Computed values

RPBE on r²SCAN geometries gives Rh diffusing by the vacancy mechanism in HfC (Fm-3m) (on Hf's site, paired with a vacancy of Hf) (remark: not checked against measurements) a vacancy–solute binding energy, positive for attraction of 1.35 eV.
r²SCAN on HSE06 geometries predicts that a substitutional F impurity at the O site paired with a substitutional Nb impurity at the Zr site in monoclinic ZrO$_2$ (charge 0, spin 1, on the O site with 3 Zr at a mean 2.09 Å, about C1 symmetry, nucleus: O with 3 Zr at 2.13 to 2.25 Å and 1 Nb at 2.20 Å, 2.2 Å from the atom with the most spin) (remark: in a test radical the isotropic part was over 25% off the all-electron value) has an isotropic ¹⁷O HFCC of -2.44 MHz and an anisotropic ¹⁷O hyperfine coupling constant b (A∥ = a + 2b) of -2.37 MHz.
HSE06 predicts that a substitutional Ca impurity at the Ga site paired with the O vacancy in β-Ga$_2$O$_3$ (in its lowest form at each charge) (remark: not checked against measurements) has a lowest principal value of the elastic dipole tensor for q = +1, E$_F$ = E$_{VBM}$ (positive = expansive) of 6.6 eV, a middle of the three eigenvalues of the elastic dipole P, charge state q = +1, Fermi level pinned at the VBM, P > 0 for expansion of 11.6 eV and a P$_{max}$(q = +1, E$_F$ = E$_{VBM}$), largest eigenvalue of the elastic dipole tensor (positive = expansion) of 15.1 eV.
r²SCAN+rVV10 predicts that a gain peak (mostly the antisymmetric C-H stretch of CH3 bonded to Si) in the infrared difference spectrum (after less before, reacting groups only, field normal to the surface, 20 cm-1 line width) of the step Ge-H* + SiMe3(NMe2) → Ge-SiMe3* + HNMe2 on Ge(111) with each topmost Ge atom capped by a single H (1.2 nm² cell) (remark: the product may have lower forms) has a wave number (harmonic) of 3088 cm^-1.